Calculated properties

Formula, Space group, Case, Theory, Remark, Result
intermetallic TiTaCu₂, "Fm-3m, No. 225", -, PET-OMAD-S (machine-learned potential), -, elastic constant C11 142.6 GPa; elastic constant C12 165.3 GPa; elastic constant C44 61.48 GPa
HgIn₄P₄Se, "R3m, No. 160", -, PBEsol, doubtful: the gap is so narrow that the bands may be inverted, mean electron mass 0.03 m_e
K₂Li₂SeTe, "P4mm, No. 99", uniaxial strain ∥ [110]: -1.2%, HISS, -, volume 26.9 Å³/atom
ScI3, R-3, "+3% biaxial strain in the (0001) plane, other dimensions held", r2SCAN+D3(BJ), -, mean distance to the nearest neighbour 2.902 Å; shortest distance from I to its first shell of neighbours 2.902 Å; longest distance from I to its first shell of neighbours 2.903 Å
niobium zinc carbide Nb₂ZnC, "P6₃/mmc, No. 194", -, r2SCAN, -, lowest optical phonon at the zone centre (negative if imaginary) 68.66 cm⁻¹
AgBiO2, R-3m, -, r2SCAN, -, energy relative to the C2/m structure 51.20 meV/atom
AgNa2YCl6, R3, -, r2SCAN, -, lowest optical phonon at the zone centre (negative if imaginary) 50.31 cm⁻¹; mean electronic relative permittivity 2.915; long-wavelength refractive index (mean over directions) 1.707; birefringence (extraordinary less ordinary index) 0.005
Al₂In₂PAsSb₂, "Fmm2, No. 42", -, MACE-MPA-0 (machine-learned potential), -, longitudinal speed of sound in a polycrystal 4.373 km/s; transverse speed of sound in a polycrystal 2.295 km/s; elastic Debye temperature 250.2 K
barium cadmium oxide BaCdO₂, "R-3m, No. 166", -, r2SCAN, -, hole mass (harmonic mean over directions) 0.927 m_e
Al₂Ga₂SbAs₃, "Pmm2, No. 25", -, GFN1-xTB (tight binding), -, volume 23.9 Å³/atom
D022 titanium trialuminide, "I4/mmm, No. 139", -, PBEsol, -, volume 15.6 Å³/atom
intermetallic Nb₂Mn, "I4/mcm, No. 140", -, MACE-MPA-0 (machine-learned potential), -, volume 16.3 Å³/atom
intermetallic Ca₃MgCu₂, "P4/mmm, No. 123", (100) in-plane biaxial strain of +0.5%, PBEsol, -, lowest optical phonon at the zone centre (negative if imaginary) 70.32 cm⁻¹
intermetallic HfAu₂, "I4/mmm, No. 139", -, PET-OMat-S (machine-learned potential), -, lowest optical phonon at the zone centre (negative if imaginary) 96.55 cm⁻¹
indium aluminum nitride InAl₂N₃, "Cmc2₁, No. 36", -, MGGAC, -, theoretical smallest direct gap 3.064 eV
Ta2CoRu5, I4/mmm, at 6 GPa, HSE06, -, lowest optical phonon at the zone centre (negative if imaginary) 74.95 cm⁻¹